Computed values

When Na<sub>3</sub>YSb<sub>2</sub>Te<sub>6</sub> [No. 12] is calculated with r²SCAN+rVV10, the volume per atom is 31.2 Å3/atom. We ran r²SCAN+U on NaAc3Mn2O9 [P-3m1] and found that its volume per atom is 12.4 Å3/atom. We ran r2SCAN on Sc<sub>8</sub>CuGa<sub>2</sub> [No. 12] and found that its volume per atom is 21.3 Å3/atom. When AcPdPt<sub>2</sub>Ga<sub>2</sub> [No. 164] is calculated with r2SCAN, the volume per atom is 19.6 Å3/atom.